Compound  Space group  Theory  Result
NbTiSb  P4/nmm, #129  r2SCAN  theoretical density 7.791 g/cm^3; nearest-neighbor distance averaged over all atoms 2.873 Å; lattice parameter a 3.560 Å; unit cell dimension c 8.830 Å; shortest distance between niobium and a neighbouring atom 2.888 Å
RuPt5  Cmmm, #65  BEEF-vdW  volume 15.6 A^3/atom